FeCsSb (No. 129), pressure: 8 GPa / OFR2 / net magnetization 0.0 Bohr magnetons per atom
Ta4Li3CsO12 (No. 204) / SevenNet-l3i5 (machine-learned potential) / formation enthalpy -2.6 eV per atom
Cs2AuSb (Cmcm) / GGA-PBEsol / formation enthalpy -0.5 eV per atom
Al5In2As4P3 (No. 160), pressure: 2 GPa / HSE / theoretical bandgap 1.4 eV
PNO2F6 (No. 12), (001) plane strained biaxially by -2% / HSE06+D3 / theoretical bandgap 5.8 eV
W2NbS2Se4 (No. 156) / PBEsol+DMFT / largest long-lived d-shell local moment in the paramagnetic state 0.242 μ_B / largest instantaneous d-shell magnetic moment 1.691 μ_B / mass enhancement m*/m 1.137
SnAl2MnO6 (No. 146) / PBEsol+DMFT / largest long-lived d-shell local moment in the paramagnetic state 4.849 μ_B / largest instantaneous d-shell magnetic moment 4.864 μ_B
NbHf4C3N2 (No. 166) / OFR2 / theoretical bandgap 0.0 eV
SmCoSi (P4/nmm), at 6 GPa / SevenNet-0 (machine-learned potential) / atomic volume 17 Å³ per atom
NiY2O4 (No. 139) / r²SCAN / atomic volume 12 Å³ per atom
Al2Ga3N3Sb2 (No. 8) / SevenNet-l3i5 (machine-learned potential) / lowest zone-centre optic mode frequency (negative when imaginary) 36.03 cm-1
tetragonal silver indium diselenide, +1.6% [001] uniaxial strain / B1WC / theoretical minimum direct band gap 0.862 eV / median of the optical transition energies 4.918 eV; vs experiment: unstrained AgInSe2 (chalcopyrite, I-42d): band gap = 1.2 eV (direct)
Ni7V (No. 187) / HSE (remark: doubtful: a missing or small moment may come from starting with too little spin, or none; without LO-TO splitting) / highest-frequency Γ mode without LO–TO splitting 306 cm-1
PuSe2 (P4/nmm), +1% biaxial strain in the (001) plane / MACE-MPA-0 (machine-learned potential) / atomic volume 23 Å³ per atom
Al3InO6 (No. 12) / GGA-PBEsol (remark: without LO-TO splitting) / highest-frequency Γ mode without LO–TO splitting 853 cm-1
TaS2 (R-3m), at 1.5 GPa / rMGGAC / average DOS within approximately ±0.2 eV of the Fermi level 0.481 states/eV per atom
Ge2HfSiO8 (No. 47) / r²SCAN / K0 256 GPa
CrBaF6 (No. 166), FM state / GGA-PBEsol / net magnetization 0.2 Bohr magnetons per atom
MoV2O8 (No. 1), ordered, space group P1 / r²SCAN / formation enthalpy -2.3 eV per atom
SnPb4S4Te (No. 107), +1% strain along [100], no Poisson relaxation / GGA-PBEsol / strain energy 0.580 meV/atom / σ_uniaxial (tensile > 0) 0.750 GPa
NiCoFeMn (No. 160), (0001) plane strained biaxially by +4.5% / GGA-PBEsol / average DOS within approximately ±0.2 eV of the Fermi level 1.429 states/eV per atom / ⟨vF⟩ 2.382 10⁵ m/s / spin polarization ratio near the Fermi energy -15.12 % / maximum atom-resolved spin moment 2.409 μ_B / strain energy 57.84 meV/atom / ⟨σ∥⟩ (tension positive) 17.93 GPa
Al4Ag5 (No. 71), (010) plane strained biaxially by +2.4% / PET-OMAD-S (machine-learned potential) / strain energy 5.543 meV/atom / ⟨σ∥⟩ (tension positive) 2.291 GPa
TaAs2 (C2/m), +1.5% shear strain between [010] and [001] / r²SCAN / strain energy 1.339 meV/atom / σ_shear 1.588 GPa
HgCd2MgS4 (No. 121), +1.6% strain along [100], no Poisson relaxation / vdW-DF3-opt2 / theoretical bandgap 1.0 eV
CdCu2GeSeS3 (No. 1), P1 ordered phase, 67% dissimilar pairs / r²SCAN / atomic volume 21 Å³ per atom
Pb2Zn2KRb3 (No. 6) / PET-OMAD-S (machine-learned potential) / lowest zone-centre optic mode frequency (negative when imaginary) 33.03 cm-1
C20H20F6O4PS12 (No. 2), pressure: 3 GPa / r2SCAN+D3(BJ) (remark: without LO-TO splitting) / highest-frequency Γ mode without LO–TO splitting 3199 cm-1
CuYSrS2Se (No. 63) / GGA-PBEsol / reciprocal of the direction-averaged inverse hole effective mass 0.524 m₀
Ag3PO4 (P-43n), +2.25% biaxial strain in the (001) plane, other dimensions held / MACE-MPA-0+D3(BJ) (machine-learned potential) / strain energy 7.876 meV/atom / ⟨σ∥⟩ (tension positive) 3.857 GPa
Pd2B (No. 194) / LDA / average DOS within approximately ±0.2 eV of the Fermi level 0.521 states/eV per atom
ZrTaSe2 (No. 194) / HISS / average DOS within approximately ±0.2 eV of the Fermi level 0.791 states/eV per atom / shear modulus (VRH average) 30.94 GPa / isotropic Young's modulus in the Voigt–Reuss–Hill (VRH) scheme 84.26 GPa / elastic constant C11 175.7 GPa / elastic constant C12 40.27 GPa / elastic constant C13 47.37 GPa
Ru3Ni2Cu (P4mm), -2.25% biaxial strain in the (001) plane / GGA-PBEsol / atomic volume 12 Å³ per atom